Simulation summary

Compound  Symmetry  System  Method  Result
As3Ga5InP3  Pm  -4.5% uniaxial strain along [100]  PBEsol  d_max from Ga to its first coordination shell 2.457 angstrom; strain averaged over the two transverse directions 1.174 %
ordered In0.25Ga0.5Al0.25P  Pm  -1% uniaxial strain along [001]  PBE  d_max from Ga to its first coordination shell 2.414 angstrom; strain averaged over the two transverse directions 0.234 %
Mg2GaAl3O8  C2/m  -0.8% biaxial strain in the (100) plane  PBE  d_max from Ga to its first coordination shell 2.031 angstrom; out-of-plane strain normal to (100) 0.721 %
ordered Ga0.5Al0.5N  Pm  +1.2% biaxial strain in the (010) plane  PBEsol  d_max from Ga to its first coordination shell 1.975 angstrom; out-of-plane strain normal to (010) -0.714 %
AsClCuGa  I2_12_12_1  -0.8% biaxial strain in the (100) plane  PBE  d_max from Ga to its first coordination shell 2.626 angstrom; out-of-plane strain normal to (100) 0.747 %
In3GaSb2P2  Cmm2  at 3 GPa  PBEsol  d_max from Ga to its first coordination shell 2.591 angstrom; volume change -4.754 %
Al5As7Ga2  C2  -1.5% biaxial strain in the (100) plane  PBEsol  d_max from Ga to its first coordination shell 2.458 angstrom; out-of-plane strain normal to (100) 1.374 %
Sc3InGa2N6  Cm  +1.5% biaxial strain in the (001) plane  PBEsol  d_max from Ga to its first coordination shell 2.243 angstrom; out-of-plane strain normal to (001) -1.446 %
AlGa6N7  C2/m  +1% biaxial strain in the (100) plane  PBE  d_max from Ga to its first coordination shell 2.191 angstrom; out-of-plane strain normal to (100) -0.831 %
GaSn  Imm2  -  PBE  d_max from Ga to its first coordination shell 3.275 angstrom
Ga4Al4N7P  Cm  +1.2% biaxial strain in the (010) plane  PBEsol  d_max from Ga to its first coordination shell 2.198 angstrom; out-of-plane strain normal to (010) -0.723 %
Ga2AlN3  Cm  +1.5% biaxial strain in the (001) plane  PBEsol  d_max from Ga to its first coordination shell 1.980 angstrom; out-of-plane strain normal to (001) -1.144 %
As2Ga2InP  Imm2  -3% biaxial strain in the (001) plane  PBEsol  d_max from Ga to its first coordination shell 2.436 angstrom; out-of-plane strain normal to (001) 2.819 %
GaNi3SbZn3  Amm2  at 12 GPa  PBEsol  d_max from Ga to its first coordination shell 2.739 angstrom; volume change -7.456 %
ordered Ga0.8Al0.2As  Imm2  -  PBEsol  d_max from Ga to its first coordination shell 2.468 angstrom
GaLiS2  P2_1  +2.4% uniaxial strain along [100]  PBEsol  d_max from Ga to its first coordination shell 2.400 angstrom; strain averaged over the two transverse directions -0.751 %